Relaxed structures from a DFT study of Al(CH3)2Cl adsorbed on Al/Sc-terminated Al3Sc(111) precovered with 8.6 Cl per nm²

They can include metastable forms and reference structures, such as a clean host or a free molecule. Learned potentials proposed many of the starting structures, and made any amorphous part.

A slab (Al49C2Cl11H6Sc16), relaxed in rev-vdW-DF2 with the first 32 atoms held:
84
Lattice="11.5808 0 0 -5.7904 10.0292 0 0 0 27.5" pbc="T T F"
Sc 0 0 6
Al 2.895 0 6
Sc 5.79 0 6
Al 8.686 0 6
Al -1.448 2.507 6
Al 1.448 2.507 6
Al 4.343 2.507 6
Al 7.238 2.507 6
Sc -2.895 5.015 6
Al 0 5.015 6
Sc 2.895 5.015 6
Al 5.79 5.015 6
Al -4.343 7.522 6
Al -1.448 7.522 6
Al 1.448 7.522 6
Al 4.343 7.522 6
Al 1.448 0.836 8.364
Al 4.343 0.836 8.364
Al 7.238 0.836 8.364
Al 10.133 0.836 8.364
Sc 0 3.343 8.364
Al 2.895 3.343 8.364
Sc 5.79 3.343 8.364
Al 8.686 3.343 8.364
Al -1.448 5.85 8.364
Al 1.448 5.85 8.364
Al 4.343 5.85 8.364
Al 7.238 5.85 8.364
Sc -2.895 8.358 8.364
Al 0 8.358 8.364
Sc 2.895 8.358 8.364
Al 5.79 8.358 8.364
Al 5.843 1.638 10.746
Al 0.002 1.676 10.73
Sc 2.932 1.681 10.704
Al -1.485 4.184 10.692
Al 4.3 4.205 10.736
Al 7.259 4.207 10.746
Al -2.885 6.671 10.718
Al -4.373 9.223 10.732
Al 1.411 9.184 10.745
Al 4.371 9.228 10.657
Sc 8.707 1.674 10.751
Al 1.457 4.187 10.775
Sc -0.02 6.662 10.794
Al 2.901 6.67 10.777
Sc 5.787 6.706 10.783
Al -1.43 9.229 10.765
Al 1.384 2.456 12.921
Al 2.936 9.918 12.892
Al 2.872 0.027 13.046
Al 4.429 2.587 12.981
Al 5.812 4.953 13.005
Al -1.55 7.545 13.01
Al 1.443 7.568 13.032
Al -4.322 7.655 12.999
Al 7.258 2.524 13.06
Al -0.029 4.872 13.103
Al 4.248 7.578 13.065
Sc 11.536 0.052 13.192
Al -1.458 2.586 13.173
Sc 8.661 5.049 13.197
Sc 5.804 0.018 13.296
Sc 2.866 4.999 13.292
Cl 3.645 3.21 15.026
Cl -1.914 6.524 15.048
Cl 6.572 8.523 15.046
Cl 3.876 0.004 15.085
Cl 10.495 1.386 15.146
Cl 6.96 1.559 15.093
Cl 0.978 5.006 15.117
Cl 6.859 4.973 15.064
Cl 3.918 6.574 15.08
Cl 0.951 8.354 15.085
H 5.459 2.573 17.619
H 6.952 6.79 17.845
H 5.35 7.579 17.866
H 7.027 3.344 17.982
Al 5.097 5.042 18.222
C 5.967 3.297 18.273
Cl 2.963 5.022 18.266
C 5.961 6.788 18.325
H 5.922 2.889 19.297
H 6.111 7.067 19.381

A slab (Al49C2Cl11H6Sc16), relaxed in rev-vdW-DF2 with the first 32 atoms held:
84
Lattice="11.5808 0 0 -5.7904 10.0292 0 0 0 27.5" pbc="T T F"
Sc 0 0 6
Al 2.895 0 6
Sc 5.79 0 6
Al 8.686 0 6
Al -1.448 2.507 6
Al 1.448 2.507 6
Al 4.343 2.507 6
Al 7.238 2.507 6
Sc -2.895 5.015 6
Al 0 5.015 6
Sc 2.895 5.015 6
Al 5.79 5.015 6
Al -4.343 7.522 6
Al -1.448 7.522 6
Al 1.448 7.522 6
Al 4.343 7.522 6
Al 1.448 0.836 8.364
Al 4.343 0.836 8.364
Al 7.238 0.836 8.364
Al 10.133 0.836 8.364
Sc 0 3.343 8.364
Al 2.895 3.343 8.364
Sc 5.79 3.343 8.364
Al 8.686 3.343 8.364
Al -1.448 5.85 8.364
Al 1.448 5.85 8.364
Al 4.343 5.85 8.364
Al 7.238 5.85 8.364
Sc -2.895 8.358 8.364
Al 0 8.358 8.364
Sc 2.895 8.358 8.364
Al 5.79 8.358 8.364
Al 5.815 1.631 10.733
Sc 8.666 1.672 10.685
Al -1.501 4.171 10.689
Al 4.285 4.195 10.747
Al 7.239 4.216 10.731
Al -2.886 6.668 10.712
Al -4.38 9.209 10.71
Al -1.412 9.231 10.744
Al 4.359 9.24 10.68
Al -0.017 1.691 10.768
Sc 2.892 1.673 10.77
Al 1.447 4.209 10.762
Sc -0.015 6.67 10.783
Al 2.901 6.67 10.769
Sc 5.777 6.707 10.78
Al 1.436 9.192 10.769
Al 1.371 2.503 13.016
Al 7.236 2.53 13.024
Al 4.419 2.584 13.012
Al 10.064 2.58 13.027
Al 5.808 4.965 13.004
Al -1.526 7.53 12.996
Al -4.313 7.623 12.973
Al 1.462 7.587 13.021
Al -2.831 9.968 12.997
Al 3.008 10.006 12.981
Al -0.043 4.888 13.078
Al 4.252 7.602 13.075
Sc 0 0.031 13.181
Sc 8.654 5.036 13.174
Sc 5.848 0.021 13.286
Sc 2.87 5.019 13.288
Cl -1.947 6.53 15.028
Cl 6.581 8.411 15.021
Cl 3.906 0.056 15.061
Cl 7.128 1.498 15.066
Cl 0.734 1.626 15.056
Cl 3.728 3.283 15.057
Cl 6.859 4.905 15.057
Cl 0.971 5.05 15.09
Cl 3.905 6.596 15.084
Cl 0.914 8.334 15.074
H 5.331 2.341 17.632
H 5.582 7.345 17.824
H 6.955 3.021 17.921
H 7.131 6.46 17.89
Al 5.149 4.84 18.209
C 5.906 3.043 18.254
Cl 3.017 4.966 18.267
C 6.121 6.527 18.323
H 5.879 2.653 19.285
H 6.238 6.817 19.381

A slab (Al49C2Cl11H6Sc16), relaxed in rev-vdW-DF2 with the first 32 atoms held:
84
Lattice="11.5808 0 0 -5.7904 10.0292 0 0 0 27.5" pbc="T T F"
Sc 0 0 6
Al 2.895 0 6
Sc 5.79 0 6
Al 8.686 0 6
Al -1.448 2.507 6
Al 1.448 2.507 6
Al 4.343 2.507 6
Al 7.238 2.507 6
Sc -2.895 5.015 6
Al 0 5.015 6
Sc 2.895 5.015 6
Al 5.79 5.015 6
Al -4.343 7.522 6
Al -1.448 7.522 6
Al 1.448 7.522 6
Al 4.343 7.522 6
Al 1.448 0.836 8.364
Al 4.343 0.836 8.364
Al 7.238 0.836 8.364
Al 10.133 0.836 8.364
Sc 0 3.343 8.364
Al 2.895 3.343 8.364
Sc 5.79 3.343 8.364
Al 8.686 3.343 8.364
Al -1.448 5.85 8.364
Al 1.448 5.85 8.364
Al 4.343 5.85 8.364
Al 7.238 5.85 8.364
Sc -2.895 8.358 8.364
Al 0 8.358 8.364
Sc 2.895 8.358 8.364
Al 5.79 8.358 8.364
Al 0.019 1.626 10.745
Al 5.815 1.657 10.662
Al -1.504 4.176 10.723
Al 1.485 4.215 10.737
Sc -0.009 6.681 10.724
Al -4.402 9.206 10.737
Al -1.442 9.208 10.684
Al 1.416 9.191 10.667
Sc 2.922 1.679 10.774
Sc 8.682 1.66 10.752
Al 4.322 4.18 10.762
Al 7.245 4.181 10.784
Al -2.875 6.66 10.761
Al 2.89 6.677 10.779
Sc 5.789 6.697 10.77
Al 4.321 9.222 10.784
Al -2.865 9.95 12.944
Sc 5.749 0.016 13.049
Al 7.131 2.427 13.017
Al 1.378 2.509 13.007
Al -1.407 2.577 12.986
Al 0.032 4.939 12.972
Al 5.827 4.977 13.014
Al -1.435 7.533 13.047
Al 4.243 7.537 13.016
Al -4.293 7.607 13.016
Al 1.408 7.672 13
Al 4.448 2.564 13.082
Al 2.789 10.006 13.159
Sc 11.535 0.009 13.299
Sc -2.884 5.021 13.268
Sc 2.897 5.028 13.271
Cl 9.53 3.308 15.03
Cl 6.782 5.033 15.045
Cl 0.986 5.275 15.01
Cl 4.237 0.007 15.107
Cl 9.657 0.05 15.138
Cl 1.046 1.605 15.059
Cl 3.76 3.368 15.084
Cl -1.909 6.658 15.078
Cl 3.887 6.671 15.064
Cl 6.729 8.375 15.07
H 1.23 8.327 16.292
Cl 6.835 1.805 16.582
C 0.703 8.474 17.25
Al 5.604 0.185 17.326
H 0.003 7.635 17.382
H 1.467 8.398 18.042
H 3.6 1.611 18.052
C 4.095 0.711 18.447
H -2.448 9.939 18.516
H 4.425 0.942 19.473

A slab (Al49C2Cl11H6Sc16), relaxed in rev-vdW-DF2 with the first 32 atoms held:
84
Lattice="11.5808 0 0 -5.7904 10.0292 0 0 0 27.5" pbc="T T F"
Sc 0 0 6
Al 2.895 0 6
Sc 5.79 0 6
Al 8.686 0 6
Al -1.448 2.507 6
Al 1.448 2.507 6
Al 4.343 2.507 6
Al 7.238 2.507 6
Sc -2.895 5.015 6
Al 0 5.015 6
Sc 2.895 5.015 6
Al 5.79 5.015 6
Al -4.343 7.522 6
Al -1.448 7.522 6
Al 1.448 7.522 6
Al 4.343 7.522 6
Al 1.448 0.836 8.364
Al 4.343 0.836 8.364
Al 7.238 0.836 8.364
Al 10.133 0.836 8.364
Sc 0 3.343 8.364
Al 2.895 3.343 8.364
Sc 5.79 3.343 8.364
Al 8.686 3.343 8.364
Al -1.448 5.85 8.364
Al 1.448 5.85 8.364
Al 4.343 5.85 8.364
Al 7.238 5.85 8.364
Sc -2.895 8.358 8.364
Al 0 8.358 8.364
Sc 2.895 8.358 8.364
Al 5.79 8.358 8.364
Al -0.011 1.683 10.744
Sc 8.677 1.654 10.716
Al -1.504 4.187 10.685
Al 4.274 4.163 10.732
Al 7.249 4.2 10.729
Al -2.905 6.696 10.741
Sc 5.782 6.667 10.716
Al -4.399 9.201 10.685
Al 1.381 9.178 10.738
Al 4.355 9.215 10.728
Sc 2.884 1.647 10.787
Al 5.805 1.629 10.768
Al 1.443 4.195 10.766
Al 2.909 6.641 10.758
Sc -0.011 6.661 10.787
Al -1.449 9.211 10.77
Al 1.376 2.505 13.009
Al 4.385 2.566 13.024
Al -1.493 2.665 12.973
Al 5.81 4.928 12.967
Al -1.518 7.518 13.013
Al 4.367 7.532 13.043
Al 1.495 7.577 13.025
Al -4.385 7.679 12.971
Al 2.92 9.944 12.969
Al 7.267 2.515 13.05
Al -0.024 4.915 13.094
Al -2.918 9.928 13.098
Sc 11.542 0.054 13.184
Sc 8.644 5.072 13.178
Sc 5.8 0 13.304
Sc 2.903 5.008 13.298
Cl 9.749 0.12 15.001
Cl 1.028 1.497 15.031
Cl 6.854 5.097 15.013
Cl -1.871 6.497 15.035
Cl 6.849 1.645 15.09
Cl 3.838 3.333 15.085
Cl 1.027 4.995 15.109
Cl 3.946 6.679 15.132
Cl 0.944 8.344 15.079
Cl -1.875 10.002 15.111
H 6.568 8.287 15.929
C 6.574 8.2 17.031
H -4.09 7.651 17.298
H -4.927 9.221 17.435
H 5.533 4.772 17.75
Al 4.955 7.289 17.668
H 3.803 5.034 18.096
Cl 3.315 8.562 18.194
C 4.816 5.433 18.26
H 5.016 5.365 19.342
